DFT results

Calculations on Al6AsP2Sb3 (space group Cm) with PBEsol yield a density of 3.663 g/cm³, a mean distance to the nearest neighbour of 2.464 Å, a lattice constant a of 7.157 Å, a lattice constant b of 12.40 Å, a lattice constant c of 7.190 Å and a β of the conventional cell of 109.4 °. Calculations on ScIn2Al3N6 (space group P31m) with PBEsol yield a density of 4.798 g/cm³, a mean distance to the nearest neighbour of 1.948 Å, a lattice constant a of 5.685 Å, a lattice constant c of 5.435 Å, a mean distance from In to its 4 nearest neighbours of 2.120 Å and a mean distance from Sc to its 4 nearest neighbours of 2.056 Å. Calculations on NaAgBi2O6 (space group R3) with PBEsol yield a density of 7.419 g/cm³, a mean distance to the nearest neighbour of 2.167 Å, a lattice constant a of 5.656 Å, a lattice constant c of 15.63 Å, a mean distance from Ag to its 6 nearest neighbours of 2.389 Å and a mean distance from Na to its 6 nearest neighbours of 2.455 Å. With PBEsol, we obtain for MgCo6Si6 (space group P6/mmm) a density of 6.032 g/cm³, a mean distance to the nearest neighbour of 2.338 Å, a lattice constant a of 4.846 Å, a lattice constant c of 7.398 Å and a mean distance from Si to its 6 nearest neighbours of 2.375 Å. With PBE, we obtain for Zr3WO8 (space group P1) a density of 6.962 g/cm³, a mean distance to the nearest neighbour of 2.068 Å, a lattice constant a of 5.127 Å, a lattice constant b of 5.186 Å, a lattice constant c of 5.347 Å and a mean distance from Zr to its 7 nearest neighbours of 2.172 Å. With PBE, we obtain for In4As2NSb (space group Pm) a density of 5.752 g/cm³, a mean distance to the nearest neighbour of 2.458 Å, a lattice constant a of 5.963 Å, a lattice constant b of 4.208 Å, a lattice constant c of 8.570 Å and a β of the conventional cell of 90.38 °. With PBEsol, we obtain for HfSi2N4 (space group Pm) a density of 5.721 g/cm³, a mean distance to the nearest neighbour of 1.788 Å, a lattice constant a of 7.748 Å, a lattice constant b of 3.060 Å, a lattice constant c of 7.807 Å and a β of the conventional cell of 114.3 °. Calculations on Si4Ge3C (space group P-43m) with PBEsol yield a density of 3.928 g/cm³, a mean distance to the nearest neighbour of 2.148 Å, a lattice constant a of 5.250 Å, a mean distance from Ge to its 4 nearest neighbours of 2.373 Å and a mean distance from C to its 4 nearest neighbours of 2.013 Å.